Simulation summary

Q: What does ωB97X-D3(BJ) give for the abstraction Ti(CH₃)Cl₃(g) + NH₂(g) → Ti(CH₂)Cl₃(g) + NH₃(g)?
A: The Hirshfeld charge on the Ti in the first product is 0.43 e, the N-H distance (new bond in the second product) is 1.01 Å, the N-H Mayer bond order (new bond in the second product) is 1.00 and the Hirshfeld charge on the N in the second product is -0.33 e.